amorphous SiO₂ bearing 4.1 OH groups per square nanometer, C atom (in C11H24N3Zr; bonded to 3 H and N; C-N 1.47 Å; one of 4 alike) of reacted ZrCp(NMe2)3 (turned into C11H24N3Zr (with H from the slab, on O)), adsorbate coverage of 0.69 per nm² by HSE06 ΔSCF on r²SCAN+rVV10 geometries (remark: its lab check passed, but had no case like this; one small patch, and a learned potential made the glass; the surface is metastable, as it has a lower form; other products may be lower) -> C 1s XPS binding energy referred to the vacuum level of the surface before adsorption and calibrated to a single measured peak 290.79 eV